Pb4SnSe2Te3 (010) surface (space group Imm2, orthorhombic), 12.6 Å film
functional: DFT-HSE06
electron affinity: 3.23 eV

CoFCl, Va_Co[0] in a sheet, 36-atom cell
functional: DFT-HSE06
remark: doubtful
electron affinity: 6.68 eV

titanium dichloride, Zr_Ti in a sheet, 1 in 12
functional: rMS-RPBEl
electron affinity: 3.05 eV

Ga2GeTe (space group I-42d), (110) surface, 12.6 Å film
functional: DFT-HSE06
electron affinity: 3.82 eV